Computed values

formula	case	method	remark	result
β-Si3N4(0001) with 6.0 NH2 and 6.0 NH per nm²	Hf atom (in C6H18HfN3; bonded to 3 N, and to 2 N of the surface) of the adsorbed product of the step N-H* + HfCp(NMe2)3 → N-Hf(NMe2)3* + CpH, coverage 0.67 per nm²	r2SCAN+rVV10	the product may have lower forms	shortest Hf-N bond distance 2.06 Å; longest Hf–N bond 2.12 Å; d_min(Hf_ads–N_surf) 2.12 Å; maximum bond length r_max(Hf–N_surf) 2.62 Å; z − z(top heavy atom of the adsorbate-free surface) 1.6 Å
Al0.25Ga0.75N(0001) with an overlayer of Al2O3	N atom (bonded to 3 Al at 1.91 to 1.95 Å and 1 Ga at 1.97 Å; 3.5 Å into the Al0.25Ga0.75N from the interface at the N face (000-1) of Al0.25Ga0.75N) in a stack	HSE	one small model of the interface; the glass has partly ordered	IAO-derived net atomic charge q(N) in the ground state -1.01 e
reaction SiH2I2* → SiH2I* + I* on Si-terminated PtSi(011) (axes b < a < c) precovered with 6.3 Cl per nm²	simulation cell of 1.58 nm² in the surface plane	harmonic transition-state theory on RPBE//rev-vdW-DF2	the surface itself rearranges; the barrier may be too high, as the path starts above the reactants' lowest state; the layer rearranges into a higher form than its reference, and a lower one may exist; the reactant is unbound in this method, so this means little	log10 of the rate constant of the forward reaction in s⁻¹ at 200 °C -18.1; log10 of the rate constant of the forward reaction in s⁻¹ at 300 °C -12.9; log10 of the rate constant of the forward reaction in s⁻¹ at 400 °C -9.3
a-In–Ga–Zn–O with cation ratio In:Ga:Zn = 3:1:2	Ga atom (bonded to 5 O; 3.93 Å from the defect) at interstitial H (charge -1; as H on metal; nearest metals In at 1.7 Å, Ga at 2.9 Å, In at 3.0 Å, In at 3.4 Å and In at 3.4 Å)	r²SCAN	such values missed their lab check; a learned potential made the glass; usually not the lowest form at this charge	⁷¹Ga QCC (C_Q) -14.9 MHz; electric field gradient asymmetry parameter 0.60